DFT results

We ran PBEsol on Fe<sub>Co</sub> (next to 4 Co) in Cr23C6-type Co<sub>23</sub>B<sub>6</sub> (1 in 23) and found that its substitution energy is -0.37 eV.

When a (100)-oriented SnSi<sub>2</sub>CGe<sub>2</sub> surface in Imm2 (5.8 Å film) is calculated with PBEsol (remark: doubtful: it includes the strain energy of another functional's geometry), the surface energy σ is 1.21 J/m^2.

When a (100)-oriented ZrOSe surface in P4/nmm (5.5 Å film) is calculated with PBEsol, the theoretical band-gap energy is 0.81 eV.

We ran PBE on a (100) film of AgCuAl (about 8 Å thick, with Pt for the outermost Ag) and found that its ⟨d<sub>NN</sub>⟩ is 2.555 Å, its thickness excluding van der Waals radii is 6.465 Å and its nearest-neighbour distance from a substitution site to the rest of the slab is 2.517 Å.

When Cu<sub>Mn</sub> (site 2 of 2) in Mn<sub>6</sub>IrPt in P-6m2 (under +1% of biaxial strain in the (0001) plane, 8.33% Cu) is calculated with r²SCAN (remark: doubtful: it relaxed to a cell whose proportions differ from the given one's by over 8%), the DOS within ~0.4 eV of E<sub>F</sub> is 0.754 states/eV per atom, the spin polarization ratio near the Fermi energy is -23.55 %, the M<sub>tot</sub> per cell is 43.99 μ_B and the maximum spin magnetic moment on a single atom is 3.831 μ_B.

When a (001)-oriented ordered Mg<sub>0.6</sub>Zn<sub>0.4</sub>O surface in Immm (15.1 Å film) is calculated with PBE0@PBE, the electron affinity χ is 3.95 eV.

We ran HSE06 on a (100)-oriented BaHCl surface in P4/nmm (11.1 Å film) and found that its theoretical band-gap energy is 4.45 eV.

When a neutral Nb vacancy in KNbO3 in Amm2 (30-atom cell, from the pure elements) is calculated with PBEsol (remark: doubtful: it relaxed to a cell whose proportions differ from the given one's by over 8%), the ΔE<sub>f</sub> is 13.26 eV.

We ran r2SCAN+rVV10 on the (11-20) surface of LaY4N5 in R-3m (3.5 Å film) and found that its surface energy σ is 1.69 J/m^2.

When Br<sub>Se</sub> in a sheet of VSe<sub>2</sub> (12.5% Br) is calculated with PBE, the thickness excluding van der Waals radii is 3.332 Å, the mean distance between the dopant and its 3 nearest neighbours is 2.629 Å and the per-atom area change ΔA/A<sub>0</sub> is 2.962 %.

We ran PBE on FeNi<sub>3</sub>O<sub>4</sub> in Pm-3m (remark: not the ground state) and found that its total magnetic moment per atom is 1.24 μB per atom.

We ran MACE-MPA-0 (machine-learned potential) on Ni2CuSn in Ama2 and found that its shear modulus (VRH average) is 52.02 GPa and its Young's modulus (Voigt–Reuss–Hill average) is 138.8 GPa.

When a (111)-oriented alpha-Sn surface in Fd-3m (11.3 Å film, hydrogen-capped) is calculated with PBEsol, the electron affinity χ is 4.50 eV.

When Zn substituting for Ga in NaLiGaH2 in I4mm (1 in 5) is calculated with PET-OMat-S (machine-learned potential), the substitution energy is 0.19 eV.

We ran SevenNet-0 (machine-learned potential) on the (100) surface of Ge4Si in C2/m (5.7 Å film, hydrogen-capped) and found that its surface energy γ relative to the bulk crystal and gas-phase H<sub>2</sub> is 0.243 J/m^2.

We ran HSEsol on BiSbTe3 in R3m and found that its theoretical band-gap energy is 0.51 eV.

We ran PBEsol on a (100)-oriented MoReNi<sub>4</sub> surface in C2/m (7.6 Å film) (remark: doubtful: it includes the strain energy of another functional's geometry) and found that its surface energy σ is 3.22 J/m^2.

We ran PBEsol on Hf<sub>Y</sub> (site 1 of 2) in Y<sub>2</sub>GaAlO<sub>6</sub> in R3 (1 in 8) and found that its a-axis lattice constant is 5.276 Å, its lattice constant c is 14.12 Å, its mean distance between the dopant and its 6 nearest neighbours is 2.172 Å and its volumetric strain based on volume per atom is -1.193 %.

When EuCuAs in P6<sub>3</sub>/mmc is calculated with r²SCAN (remark: doubtful), the DOS within ~0.4 eV of E<sub>F</sub> is 0.926 states/eV per atom and the spin polarization ratio near the Fermi energy is 89.83 %.

When Te<sub>S</sub>[0] in Ga<sub>4</sub>TeSe<sub>2</sub>S in P3m1 (32-atom cell) is calculated with PBE+D3(BJ), the average nearest-neighbor outward relaxation at the defect site is 0.106 Å and the largest displacement of a host atom is 0.107 Å.

We ran r²SCAN on a (100)-oriented W<sub>2</sub>MoSi<sub>6</sub> surface in C2/m (11.7 Å film) and found that its surface energy σ is 2.61 J/m^2.

We ran PBEsol on a (0001)-oriented hexagonal close-packed Zn surface (16.8 Å film) and found that its ⟨d<sub>NN</sub>⟩ is 2.612 Å, its film thickness measured between the outermost atomic centers is 14.29 Å and its shortest nearest-neighbor distance is 2.612 Å.

When a (11-20)-oriented InAlPAs surface in P3m1 (6.2 Å film) is calculated with HSE06@PBE, the theoretical direct band gap is 1.884 eV.

When ordered PdGe<sub>0.5</sub>Si<sub>0.5</sub> in Pmn2<sub>1</sub> is calculated with PET-OMat-S (machine-learned potential), the shear modulus (VRH average) is 44.81 GPa, the Young's modulus (Voigt–Reuss–Hill average) is 121.0 GPa and the frequency of the highest optical mode at Γ in the computed cell is 347.9 cm⁻¹.